First-principles data

compound, symmetry, case, method, remark, result
LuGeBi, No. 63, -, r²SCAN, -, average DOS within approximately ±0.2 eV of the Fermi level 0.342 states/eV per atom
FePt₂Hg, No. 123, -, r²SCAN, without LO-TO splitting, ω_max(Γ) 234 1/cm
ordered Sc₀.₅In₀.₅N, No. 160, -, LAK, -, calculated band-gap energy 1.59 eV
SiGe7, I-42m, -, PET-OMAD-S (machine-learned potential), -, lowest zone-center optical phonon frequency (negative if imaginary) 78.12 1/cm
Hf₂GaN, No. 194, +1% uniaxial strain along [1-100], DFT-LDA, -, average DOS within approximately ±0.2 eV of the Fermi level 0.303 states/eV per atom
SnC, No. 160, -, r²SCAN, -, ρ 6.753 g cm⁻³; mean nearest-neighbor separation 2.185 Å; lattice parameter a 3.568 Å; c 61.23 Å; mean Sn-site bond distance (CN = 4) 2.186 Å
Cu₃Ag₃Al₂, No. 189, on the lattice of Au3Ag3Al2, r²SCAN, -, mean nearest-neighbor separation 2.737 Å; mean Cu-site bond distance (CN = 12) 2.852 Å
GaAl5Sb3As3, P3m1, -, r²SCAN, -, V/N 26.1 Å3/atom
TiTa2Nb3, P4/mmm, -1.5% uniaxial strain along [110], GGA-PBEsol, -, lowest zone-center optical phonon frequency (negative if imaginary) 52.18 1/cm
Ca₂Al₂Se₅, No. 164, -, SevenNet-l3i5+D3(BJ) (machine-learned potential), without LO-TO splitting, ω_max(Γ) 479 1/cm
fluorite-type PtIn₂, -, "+2.25% uniaxial strain along [110], other dimensions held", r²SCAN, without LO-TO splitting, ω_max(Γ) 134 1/cm
Ga₂B₂As₃Sb, No. 160, -, MACE-MPA-0 (machine-learned potential), -, V/N 19.9 Å3/atom